First-principles data

1. CeCoIn₅(112) slab (P4/mmm), outermost layer 2 In, subsurface CeCoIn: DFT (r2SCAN) sphere-integrated magnetic moment of the topmost cerium atoms 1.09 μ_B, sphere-integrated magnetic moment of the topmost cobalt atoms 1.58 μ_B
2. SnVO(PO₄) (P1̄), (010) surface plane, outermost layer a half layer of O, subsurface V: r²SCAN+U sphere-integrated magnetic moment of the topmost vanadium atoms 1.39 μ_B
3. La₃CoInS₇(101̄0) slab (P6₃), outermost layer a half layer of Co, subsurface S: DFT (r2SCAN) sphere-integrated magnetic moment of the topmost cobalt atoms 2.17 μ_B
4. CeCuSb₂(101) slab (P4/nmm), outermost layer Sb, subsurface CuSb: DFT (r2SCAN) sphere-integrated magnetic moment of the topmost cerium atoms 1.04 μ_B
5. rhombohedral Y₂Co₁₇(011̄2) slab, outermost layer a half layer of Co, subsurface YCo: DFT (r2SCAN) sphere-integrated magnetic moment of the topmost cobalt atoms 2.06 μ_B
6. Pr₂Co₂I(0001) slab (P6₃/mmc), outermost layer a half layer of I, subsurface Pr: r²SCAN+rVV10 (remark: 4f moments left out) sphere-integrated magnetic moment of the topmost cobalt atoms 1.69 μ_B
7. GdCuGe(101̄0) slab (P6₃/mmc), outermost layer a half layer of Gd, subsurface CuGe: DFT (r2SCAN) sphere-integrated magnetic moment of the topmost gadolinium atoms 7.11 μ_B
8. In₂CrTiF₈(11̄1) slab (P1̄), outermost layer a half layer of In₂F₂, subsurface F, F, F, CrTi, F, F, F and In₂F₂: r²SCAN+U+rVV10 sphere-integrated magnetic moment of the topmost titanium atoms 0.02 μ_B, sphere-integrated magnetic moment of the topmost chromium atoms 3.03 μ_B
9. Th2S3-type Ti₂O₃(100) slab, outermost layer O, subsurface Ti: r²SCAN+U sphere-integrated magnetic moment of the topmost titanium atoms 0.02 μ_B
10. Mo₄CrSi₃(101) slab (I4/mcm), outermost layer Mo, subsurface Si: DFT (r2SCAN) sphere-integrated magnetic moment of the topmost chromium atoms 3.09 μ_B
11. TaMnRuRh (F-43m), (100) surface, ending in half a plane of RuRh over TaMn: DFT (r2SCAN) sphere-integrated magnetic moment of the topmost ruthenium atoms 0.41 μ_B, sphere-integrated magnetic moment of the topmost rhodium atoms 0.34 μ_B, sphere-integrated magnetic moment of the topmost manganese atoms 4.00 μ_B
12. CuMg₅O₆(101̄) slab (C2/m), outermost layer O, subsurface CuMg₅O₄: DFT (r2SCAN) sphere-integrated magnetic moment of the topmost copper atoms 0.66 μ_B
13. La₅Ir₂O₁₂(001) slab (C2/m), outermost layer a half layer of Ir, subsurface 2 O: DFT (r2SCAN) sphere-integrated magnetic moment of the topmost iridium atoms 1.11 μ_B
14. MgTiZn₂(001) slab (P4/mmm), outermost layer a half layer of MgTi, subsurface 2 Zn: DFT (r2SCAN) sphere-integrated magnetic moment of the topmost titanium atoms 0.88 μ_B
15. Tb₆FeBi₂(101̄0) slab (P6̄2m), outermost layer Tb, subsurface Bi and Tb: r²SCAN+rVV10 (remark: 4f moments left out) sphere-integrated magnetic moment of the topmost iron atoms 2.58 μ_B
16. MgVRhIr(100) slab (P4mm), outermost layer a half layer of RhIr, subsurface MgV: DFT (r2SCAN) sphere-integrated magnetic moment of the topmost vanadium atoms 0.10 μ_B